Computed values

Q: What does r2SCAN meta-GGA give for an O atom (bonded to 2 Ga and 1 Zn; 2.73 Å from the defect) at an O vacancy holding one H (charge -1; as H on metal; the missing O was bonded to 1 In, 1 Ga and 1 Zn; nearest metals In at 1.5 Å, Ga at 1.6 Å, Ga at 2.6 Å, Ga at 3.5 Å and Ga at 3.6 Å) in glassy InGaZnO4 (remark: not checked against measurements; a learned potential made the glass; the structure isn't a minimum in HSE06; metals trap two of the electrons, and in HSE06 such forms are almost never as stable as charge +1; without the cell's charged background, about 0.2 eV higher per unit of positive charge; with the core hole its sign may differ)?
A: The initial-state ΔBE(O 1s) vs. the O mean in the defect-free film is -0.38 eV and the change in the atom's initial-state O 1s binding energy on introducing the defect is -0.66 eV.